First-principles data

Compound; Space group; Method; Result
cesium metaphosphate (CsPO3); Pnma, orthorhombic; HSE06 hybrid DFT; "calculated minimum vertical gap between the valence and conduction bands 6.70 eV; calculated band gap including spin-orbit coupling 6.65 eV"
ZnCoSi2O6; C2/c, monoclinic; r²SCAN+U shifted to the HSE06 gap; "refractive index n (λ → ∞) 1.73; optical dielectric constant 2.99; index of refraction at 589 nm 1.75; long-wavelength Δn 0.045; birefringence at 589 nm 0.048; Abbe value 55"
Sr2Al3Sn; R-3m, rhombohedral; r2SCAN meta-GGA; "Vzz(Sr) -1.32 ×10²¹ V/m²; strontium electric field gradient (EFG) asymmetry parameter 0.00; magnitude of e²qQ/h at the Sr site 9.72 MHz; highest ν_NQR(Sr) 1.62 MHz; Vzz(Al) 1.67 ×10²¹ V/m²; aluminum electric field gradient (EFG) asymmetry parameter 0.85"
Cu6ZnSi; P-6m2; r2SCAN meta-GGA; "spectral position of the reflectivity minimum 440 nm; minimum reflectance of the dip 48 %"